Formula & Symmetry & System & Functional & Distance from the Ar atom to its nearest neighbour, B (charge +1) [Å] & Distance from the Ar atom to its nearest neighbour, B (charge 0) [Å] \\
\hline
zincblende boron monophosphide & F-43m & Ar$_{\mathrm{i}}$ defect & DFT-HSE06 & 1.80 & 1.90 \\